Simulation summary

Within r2SCAN+rVV10, WAsS in R-3m (temperature: 300) is found to have a mean lattice thermal conductivity with one isotope of each element at 300 K by the Boltzmann equation in r2SCAN of 35.78 W/(m K), a share of the heat-carrying phonons' scattering that is by four-phonon collisions at 300 K by the Boltzmann equation in r2SCAN of 3.7 % and a free path beyond which half of the heat is carried at 300 K by the Boltzmann equation in r2SCAN of 166.4 nm.
VWReS6 in P63/m (temperature: 300) was studied in r2SCAN+rVV10, where its mean lattice thermal conductivity with one isotope of each element at 300 K by the Boltzmann equation in r2SCAN equals 46.01 W/(m K), its share of the heat-carrying phonons' scattering that is by four-phonon collisions at 300 K by the Boltzmann equation in r2SCAN equals 1.7 % and its free path beyond which half of the heat is carried at 300 K by the Boltzmann equation in r2SCAN equals 211.0 nm.
WB2S4 in P-3m1 (temperature: 300) was studied in r2SCAN+rVV10, where its mean lattice thermal conductivity with one isotope of each element at 300 K by the Boltzmann equation in r2SCAN equals 163.28 W/(m K), its share of the heat-carrying phonons' scattering that is by four-phonon collisions at 300 K by the Boltzmann equation in r2SCAN equals 4.0 % and its free path beyond which half of the heat is carried at 300 K by the Boltzmann equation in r2SCAN equals 306.2 nm.
Within r2SCAN+D4, GeSi2As in P-3m1 (temperature: 300) is found to have a mean lattice thermal conductivity with one isotope of each element at 300 K by the Boltzmann equation in r2SCAN of 45.45 W/(m K), a share of the heat-carrying phonons' scattering that is by four-phonon collisions at 300 K by the Boltzmann equation in r2SCAN of 7.0 % and a free path beyond which half of the heat is carried at 300 K by the Boltzmann equation in r2SCAN of 252.3 nm.
CaZnGaSi5As2 in P-3m1 (temperature: 300) was studied in r2SCAN meta-GGA, where its mean lattice thermal conductivity with one isotope of each element at 300 K by the Boltzmann equation in r2SCAN equals 13.48 W/(m K), its share of the heat-carrying phonons' scattering that is by four-phonon collisions at 300 K by the Boltzmann equation in r2SCAN equals 10.9 % and its free path beyond which half of the heat is carried at 300 K by the Boltzmann equation in r2SCAN equals 35.7 nm.
BN in R-3m (temperature: 300) was studied in r2SCAN+rVV10, where its mean lattice thermal conductivity with one isotope of each element at 300 K by the Boltzmann equation in r2SCAN equals 256.03 W/(m K), its share of the heat-carrying phonons' scattering that is by four-phonon collisions at 300 K by the Boltzmann equation in r2SCAN equals 4.8 % and its free path beyond which half of the heat is carried at 300 K by the Boltzmann equation in r2SCAN equals 109.8 nm.
W2Se3S in P-6m2 (temperature: 300) was studied in r2SCAN+rVV10, where its mean lattice thermal conductivity with one isotope of each element at 300 K by the Boltzmann equation in r2SCAN equals 62.31 W/(m K), its share of the heat-carrying phonons' scattering that is by four-phonon collisions at 300 K by the Boltzmann equation in r2SCAN equals 3.0 % and its free path beyond which half of the heat is carried at 300 K by the Boltzmann equation in r2SCAN equals 234.4 nm.
Within r2SCAN meta-GGA, La2HgThO6 in R-3m (temperature: 300) is found to have a mean lattice thermal conductivity with one isotope of each element at 300 K by the Boltzmann equation in r2SCAN of 6.06 W/(m K), a share of the heat-carrying phonons' scattering that is by four-phonon collisions at 300 K by the Boltzmann equation in r2SCAN of 5.1 % and a free path beyond which half of the heat is carried at 300 K by the Boltzmann equation in r2SCAN of 76.7 nm.
Within r2SCAN meta-GGA, Ta9Co8CuGa2Ge7 in I-4m2 (temperature: 300) is found to have a mean lattice thermal conductivity with one isotope of each element at 300 K by the Boltzmann equation in r2SCAN of 18.29 W/(m K), a share of the heat-carrying phonons' scattering that is by four-phonon collisions at 300 K by the Boltzmann equation in r2SCAN of 2.0 % and a free path beyond which half of the heat is carried at 300 K by the Boltzmann equation in r2SCAN of 106.1 nm.
Within r2SCAN+rVV10, CdBe4Te5 in I-4m2 (temperature: 300) is found to have a mean lattice thermal conductivity with one isotope of each element at 300 K by the Boltzmann equation in r2SCAN of 11.69 W/(m K), a share of the heat-carrying phonons' scattering that is by four-phonon collisions at 300 K by the Boltzmann equation in r2SCAN of 11.8 % and a free path beyond which half of the heat is carried at 300 K by the Boltzmann equation in r2SCAN of 51.3 nm.